Computed values

When titanium tungsten antimonide (Ti8WSb2) (Immm) is calculated with r2SCAN meta-GGA, the number of electrons in occupied 3d states per Ti atom is 3.0, the occupied Ti 3d band center relative to the Fermi level is -1.44 eV, the number of electrons in occupied 5d states per W atom is 5.2, the occupied W 5d band center relative to the Fermi level is -2.08 eV, the number of electrons in occupied 5s states per Sb atom is 1.5 and the occupied Sb 5s band center relative to the Fermi level is -10.74 eV.
When nickel palladium oxide (NiPd3O6) (Cmmm) is calculated with r2SCAN+U, the number of electrons in occupied 3d states per Ni atom is 8.2, the Ni 3d-band center vs. VBM (occupied states) is -3.77 eV, the number of electrons in occupied 4d states per Pd atom is 8.1, the Pd 4d-band center vs. VBM (occupied states) is -3.84 eV, the number of electrons in occupied 2p states per O atom is 4.9 and the O 2p-band center vs. VBM (occupied states) is -4.30 eV.
We ran r2SCAN meta-GGA on TiSb(PO4)3 (R3c) and found that its number of electrons in occupied 3d states per Ti atom is 1.9, its Ti 3d-band center vs. VBM (occupied states) is -3.94 eV, its number of electrons in occupied 5s states per Sb atom is 0.6, its Sb 5s-band center vs. VBM (occupied states) is -10.64 eV, its number of electrons in occupied 5p states per Sb atom is 1.1 and its Sb 5p-band center vs. VBM (occupied states) is -7.18 eV.
When cesium lanthanum uranium sulfide (Cs2La2US6) (C2/m) is calculated with r2SCAN+rVV10, the number of electrons in occupied 5f states per U atom is 2.9, the U 5f-band center vs. VBM (occupied states) is -0.73 eV, the number of electrons in occupied 3p states per S atom is 4.8 and the S 3p-band center vs. VBM (occupied states) is -2.49 eV.
When rubidium potassium lanthanum fluoride (RbK2LaF6) (R3) is calculated with r2SCAN meta-GGA, the number of electrons in occupied 4f states per La atom is 0.2, the La 4f-band center vs. VBM (occupied states) is -0.41 eV, the number of electrons in occupied 2p states per F atom is 5.7 and the F 2p-band center vs. VBM (occupied states) is -0.55 eV.
We ran r2SCAN+rVV10 on Sr6Sb2ON (Fm-3m) and found that its number of electrons in occupied 5s states per Sb atom is 1.8, its occupied Sb 5s band center relative to the Fermi level is -10.11 eV, its number of electrons in occupied 5p states per Sb atom is 4.9, its occupied Sb 5p band center relative to the Fermi level is -3.32 eV, its number of electrons in occupied 2p states per O atom is 5.4 and its occupied O 2p band center relative to the Fermi level is -5.25 eV.
We ran r2SCAN+rVV10 on cesium platinum telluride (Cs2PtTe2) (Immm) and found that its number of electrons in occupied 5p states per Te atom is 4.7 and its Te 5p-band center vs. VBM (occupied states) is -2.31 eV.
We ran r2SCAN meta-GGA on Sc2AuZn3 intermetallic (Fmmm) and found that its number of electrons in occupied 3d states per Sc atom is 2.1, its occupied Sc 3d band center relative to the Fermi level is -1.90 eV, its number of electrons in occupied 5d states per Au atom is 9.6, its occupied Au 5d band center relative to the Fermi level is -5.13 eV, its number of electrons in occupied 3d states per Zn atom is 9.9 and its occupied Zn 3d band center relative to the Fermi level is -7.39 eV.
We ran r2SCAN meta-GGA on Sr2Ca6IrPt intermetallic (Fm-3m) and found that its number of electrons in occupied 5d states per Ir atom is 8.9, its occupied Ir 5d band center relative to the Fermi level is -1.85 eV, its number of electrons in occupied 5d states per Pt atom is 9.6 and its occupied Pt 5d band center relative to the Fermi level is -2.98 eV.
We ran r2SCAN meta-GGA on zirconium zinc silicide (Zr4ZnSi) (P4/mcc) and found that its number of electrons in occupied 4d states per Zr atom is 3.2, its occupied Zr 4d band center relative to the Fermi level is -1.25 eV, its number of electrons in occupied 3d states per Zn atom is 9.9, its occupied Zn 3d band center relative to the Fermi level is -7.11 eV, its number of electrons in occupied 3p states per Si atom is 3.0 and its occupied Si 3p band center relative to the Fermi level is -2.84 eV.
We ran r2SCAN meta-GGA on Eu2RhPdGa4 intermetallic (Amm2) and found that its number of electrons in occupied 5d states per Eu atom is 1.7, its occupied Eu 5d band center relative to the Fermi level is -3.02 eV, its number of electrons in occupied 4f states per Eu atom is 6.8, its occupied Eu 4f band center relative to the Fermi level is -0.34 eV, its number of electrons in occupied 4d states per Rh atom is 8.4 and its occupied Rh 4d band center relative to the Fermi level is -2.53 eV.
We ran r2SCAN meta-GGA on strontium magnesium titanium oxide (Sr4MgTi3O12) (Im-3m) and found that its number of electrons in occupied 3d states per Ti atom is 2.0, its occupied Ti 3d band center relative to the Fermi level is -3.12 eV, its number of electrons in occupied 2p states per O atom is 5.1 and its occupied O 2p band center relative to the Fermi level is -1.98 eV.
When Zr11Rh4In9 (Cmmm) is calculated with r2SCAN meta-GGA, the number of electrons in occupied 4d states per Zr atom is 3.0, the occupied Zr 4d band center relative to the Fermi level is -2.12 eV, the number of electrons in occupied 4d states per Rh atom is 8.3, the occupied Rh 4d band center relative to the Fermi level is -3.20 eV, the number of electrons in occupied 5s states per In atom is 1.1 and the occupied In 5s band center relative to the Fermi level is -6.30 eV.
When strontium plutonium germanide (SrPuGe) (P4/nmm) is calculated with r2SCAN meta-GGA, the number of electrons in occupied 4p states per Ge atom is 3.3 and the occupied Ge 4p band center relative to the Fermi level is -1.67 eV.
We ran r2SCAN meta-GGA on osmium oxide (Os2O5) (C2/c) and found that its number of electrons in occupied 5d states per Os atom is 5.4, its Os 5d-band center vs. VBM (occupied states) is -4.73 eV, its number of electrons in occupied 2p states per O atom is 4.8 and its O 2p-band center vs. VBM (occupied states) is -5.20 eV.
When Ti2Ta8Ir intermetallic (C2/m) is calculated with r2SCAN meta-GGA, the number of electrons in occupied 3d states per Ti atom is 2.9, the occupied Ti 3d band center relative to the Fermi level is -1.28 eV, the number of electrons in occupied 5d states per Ta atom is 4.1, the occupied Ta 5d band center relative to the Fermi level is -1.91 eV, the number of electrons in occupied 5d states per Ir atom is 7.8 and the occupied Ir 5d band center relative to the Fermi level is -3.76 eV.
When Pb2PaMoO6 (C2/m) is calculated with r2SCAN+U, the number of electrons in occupied 6s states per Pb atom is 1.8, the Pb 6s-band center vs. VBM (occupied states) is -6.94 eV, the number of electrons in occupied 6p states per Pb atom is 0.9, the Pb 6p-band center vs. VBM (occupied states) is -4.24 eV, the number of electrons in occupied 6d states per Pa atom is 1.7 and the Pa 6d-band center vs. VBM (occupied states) is -4.93 eV.
We ran r2SCAN meta-GGA on Y6ZnIn5 intermetallic (Cmmm) and found that its number of electrons in occupied 5p states per In atom is 2.3 and its occupied In 5p band center relative to the Fermi level is -2.19 eV.
We ran r2SCAN+rVV10 on C10H14N8NiO2 (C2/m) and found that its number of electrons in occupied 3d states per Ni atom is 8.2, its Ni 3d-band center vs. VBM (occupied states) is -1.47 eV, its number of electrons in occupied 2p states per C atom is 2.5, its C 2p-band center vs. VBM (occupied states) is -5.50 eV, its number of electrons in occupied 2p states per O atom is 4.7 and its O 2p-band center vs. VBM (occupied states) is -3.95 eV.
When C7H4N2O2 (P2_12_12_1) is calculated with r2SCAN+rVV10, the number of electrons in occupied 2p states per C atom is 2.7, the C 2p-band center vs. VBM (occupied states) is -3.80 eV, the number of electrons in occupied 1s states per H atom is 0.7, the H 1s-band center vs. VBM (occupied states) is -5.13 eV, the number of electrons in occupied 2p states per O atom is 4.4 and the O 2p-band center vs. VBM (occupied states) is -2.68 eV.
We ran r2SCAN meta-GGA on La3Ir2Pd2Si4 (Immm) and found that its number of electrons in occupied 4d states per Pd atom is 9.2, its occupied Pd 4d band center relative to the Fermi level is -3.64 eV, its number of electrons in occupied 3p states per Si atom is 2.9 and its occupied Si 3p band center relative to the Fermi level is -3.29 eV.
When CoNi5Al6 intermetallic (Cmmm) is calculated with r2SCAN meta-GGA, the number of electrons in occupied 3d states per Co atom is 8.0, the occupied Co 3d band center relative to the Fermi level is -2.40 eV, the number of electrons in occupied 3d states per Ni atom is 9.0, the occupied Ni 3d band center relative to the Fermi level is -2.48 eV, the number of electrons in occupied 3p states per Al atom is 2.4 and the occupied Al 3p band center relative to the Fermi level is -4.58 eV.
We ran r2SCAN+U on lithium barium uranium oxide (Li2Ba3UO6) (C2/m) and found that its number of electrons in occupied 5p states per Ba atom is 5.9, its occupied Ba 5p band center relative to the Fermi level is -14.02 eV, its number of electrons in occupied 6d states per U atom is 1.6, its occupied U 6d band center relative to the Fermi level is -5.19 eV, its number of electrons in occupied 5f states per U atom is 2.6 and its occupied U 5f band center relative to the Fermi level is -2.94 eV.
We ran r2SCAN meta-GGA on vanadium iron carbide (V3Fe3C) (Fd-3m) and found that its number of electrons in occupied 3d states per V atom is 3.9, its occupied V 3d band center relative to the Fermi level is -2.35 eV, its number of electrons in occupied 3d states per Fe atom is 6.8, its occupied Fe 3d band center relative to the Fermi level is -2.83 eV, its number of electrons in occupied 2p states per C atom is 3.4 and its occupied C 2p band center relative to the Fermi level is -4.46 eV.
When YPd4In6 (I-42m) is calculated with r2SCAN meta-GGA, the number of electrons in occupied 4d states per Y atom is 1.9, the occupied Y 4d band center relative to the Fermi level is -2.16 eV, the number of electrons in occupied 4d states per Pd atom is 9.3, the occupied Pd 4d band center relative to the Fermi level is -3.31 eV, the number of electrons in occupied 5s states per In atom is 1.2 and the occupied In 5s band center relative to the Fermi level is -5.46 eV.
When rubidium bismuth plutonium selenide (Rb3BiPu3Se8) (C2/m) is calculated with r2SCAN+rVV10, the number of electrons in occupied 4p states per Rb atom is 6.0, the occupied Rb 4p band center relative to the Fermi level is -11.41 eV, the number of electrons in occupied 6s states per Bi atom is 2.0, the occupied Bi 6s band center relative to the Fermi level is -10.49 eV, the number of electrons in occupied 6p states per Bi atom is 2.2 and the number of electrons in occupied 6d states per Pu atom is 2.1.
We ran r2SCAN meta-GGA on lanthanum nickel copper phosphide (LaNiCuP2) (I-4m2) and found that its number of electrons in occupied 5d states per La atom is 2.2, its number of electrons in occupied 4f states per La atom is 0.2, its occupied La 4f band center relative to the Fermi level is -2.01 eV, its number of electrons in occupied 3d states per Ni atom is 8.9, its occupied Ni 3d band center relative to the Fermi level is -2.22 eV and its number of electrons in occupied 3d states per Cu atom is 9.7.
We ran r2SCAN meta-GGA on lithium thallium indium fluoride (LiTl2InF6) (Fm-3m) and found that its number of electrons in occupied 6s states per Tl atom is 1.8, its Tl 6s-band center vs. VBM (occupied states) is -1.73 eV, its number of electrons in occupied 6p states per Tl atom is 0.4, its Tl 6p-band center vs. VBM (occupied states) is -3.03 eV, its number of electrons in occupied 5s states per In atom is 0.4 and its In 5s-band center vs. VBM (occupied states) is -5.32 eV.
We ran r2SCAN meta-GGA on Nb2Ni4Zn3 intermetallic (P-3m1) and found that its number of electrons in occupied 4d states per Nb atom is 4.7, its occupied Nb 4d band center relative to the Fermi level is -2.88 eV, its number of electrons in occupied 3d states per Ni atom is 8.9, its occupied Ni 3d band center relative to the Fermi level is -2.21 eV, its number of electrons in occupied 3d states per Zn atom is 9.9 and its occupied Zn 3d band center relative to the Fermi level is -7.48 eV.
We ran r2SCAN+rVV10 on C16H12BrNO2 (P-1) and found that its number of electrons in occupied 2p states per C atom is 2.7, its C 2p-band center vs. VBM (occupied states) is -5.15 eV, its number of electrons in occupied 1s states per H atom is 0.7, its H 1s-band center vs. VBM (occupied states) is -5.87 eV, its number of electrons in occupied 2p states per O atom is 4.4 and its O 2p-band center vs. VBM (occupied states) is -4.81 eV.
We ran r2SCAN meta-GGA on scandium palladium germanide (ScPd2Ge3) (I4/mmm) and found that its number of electrons in occupied 4p states per Ge atom is 2.8 and its occupied Ge 4p band center relative to the Fermi level is -3.62 eV.
We ran r2SCAN meta-GGA on CrPt12In3 (P4/mmm) and found that its number of electrons in occupied 3d states per Cr atom is 4.8, its occupied Cr 3d band center relative to the Fermi level is -2.22 eV, its number of electrons in occupied 5d states per Pt atom is 9.0, its occupied Pt 5d band center relative to the Fermi level is -3.29 eV, its number of electrons in occupied 5s states per In atom is 1.2 and its occupied In 5s band center relative to the Fermi level is -6.48 eV.